According to LAK on r²SCAN geometries, C-substituted AlN (P63mc, Al-site dopant fraction 6.25%, dopant concentration 3.0×10²¹ cm⁻³) (neutral dopant array, unrelaxed cell (undoped r2SCAN lattice), site symmetry m, SOC off) (remark: not checked against measurements) has a computed mean energy of the second-lowest majority-spin in-gap impurity band relative to the VBM of 2.95 eV, a computed bottom of the second-lowest in-gap impurity band in the majority-spin channel, referenced to the valence band maximum of 2.79 eV, a computed upper edge of the second-lowest majority-channel impurity band within the gap, above the valence-band edge of 3.06 eV, a filling fraction of the second-lowest in-gap impurity band in the majority-spin channel of 100 %, a percentage of the second-lowest majority-spin gap impurity band residing on the C atom of 48 % and a weight of the second-lowest majority-spin in-gap impurity band on the atoms neighboring C of 33 %.
At the LAK on r²SCAN geometries level, ZnO:Mn (P6₃mc) with [Mn] = 5.9×10²⁰ cm⁻³ (1.39% of Zn sites) (neutral dopants on a regular lattice, r2SCAN cell of the dopant-free crystal, SOC off) (remark: not checked against measurements) shows a computed mean energy of the second-lowest majority-spin in-gap impurity band relative to the VBM of 0.83 eV, a computed bottom of the second-lowest in-gap impurity band in the majority-spin channel, referenced to the valence band maximum of 0.81 eV, a computed upper edge of the second-lowest majority-channel impurity band within the gap, above the valence-band edge of 0.85 eV, a filling fraction of the second-lowest in-gap impurity band in the majority-spin channel of 100 %, a percentage of the second-lowest majority-spin gap impurity band residing on the Mn atom of 67 % and a weight of the second-lowest majority-spin in-gap impurity band on the atoms neighboring Mn of 22 %.